Cs3AsO4 [R3m] | r2SCAN | ε_inf 2.77 | lowest optical phonon frequency at Γ -25 cm^-1 | highest Γ-point phonon frequency including LO–TO splitting 829 cm^-1
AgBi2S3Br [P21/m] | r2SCAN | ε_inf 9.99
BaHAsO3 [P2_1/m, no. 11] | r2SCAN | ε_inf 3.40 | lowest optical phonon frequency at Γ 52 cm^-1 | highest Γ-point phonon frequency including LO–TO splitting 3665 cm^-1
ReTe2 [F-43m] | r2SCAN | ε_inf 19.30
barium hafnium titanium oxide Ba7Hf6TiO21 [R-3, no. 148] | r2SCAN | ε_inf 4.53 | lowest optical phonon frequency at Γ 76 cm^-1 | highest Γ-point phonon frequency including LO–TO splitting 782 cm^-1 | mean polar phonon frequency 127 cm^-1
BaMg2Se2S [Cmc2_1, no. 36] | r2SCAN | ε_inf 4.11 | lowest optical phonon frequency at Γ 28 cm^-1 | highest Γ-point phonon frequency including LO–TO splitting 381 cm^-1 | mean polar phonon frequency 96 cm^-1
rock-salt NaF | r2SCAN | ε_inf 1.82 | lowest optical phonon frequency 262 cm^-1 | highest Γ-point phonon frequency including LO–TO splitting 420 cm^-1 | vibrational frequency of Na with all other atoms fixed 217 cm^-1; vs experiment: electronic permittivity 1.74 (rocksalt, long-wavelength electronic)
Ba3TeO6 [R-3] | r2SCAN | ε_inf 3.70 | lowest optical phonon frequency at Γ 64 cm^-1 | highest Γ-point phonon frequency including LO–TO splitting 698 cm^-1 | mean polar phonon frequency 129 cm^-1
Rb3LuGe3O9 [P2_12_12_1, no. 19] | r2SCAN | ε_inf 2.74 | lowest optical phonon frequency at Γ 28 cm^-1 | highest Γ-point phonon frequency including LO–TO splitting 925 cm^-1
MgBAsO4 [Pnma, no. 62] | HSE06 | ε_inf 2.91 | lowest optical phonon frequency at Γ 60 cm^-1 | highest Γ-point phonon frequency including LO–TO splitting 1456 cm^-1
CsV3O6(TeO3)2 [P6_3, no. 173] | r2SCAN | ε_inf 4.58 | lowest optical phonon frequency 51 cm^-1 | highest Γ-point phonon frequency including LO–TO splitting 965 cm^-1 | maximum principal refractive index n_max 2.20 | largest principal value of Z*(V) 7.57 e
Ca4N2IBr [R-3m, no. 166] | r2SCAN | ε_inf 4.85 | lowest optical phonon frequency at Γ 58 cm^-1 | highest Γ-point phonon frequency including LO–TO splitting 485 cm^-1 | ω_min of the polar optical modes 92 cm^-1 | birefringence in the static limit 0.65
BaNdO(BO3) [Pm, no. 6] | r2SCAN | ε_inf 3.50 | lowest optical phonon frequency at Γ 35 cm^-1 | highest Γ-point phonon frequency including LO–TO splitting 1367 cm^-1 | mean polar phonon frequency 116 cm^-1
SrHgAs2O7 [P-1, no. 2] | r2SCAN | ε_inf 3.53 | lowest optical phonon frequency at Γ 43 cm^-1 | highest Γ-point phonon frequency including LO–TO splitting 939 cm^-1 | ω_min of the polar optical modes 53 cm^-1 | birefringence in the static limit 0.84
K2TiO2F2 [Fmm2, no. 42] | r2SCAN | ε_inf 3.21
Pb2PoSe [R-3m, no. 166] | r2SCAN | ε_inf 24.58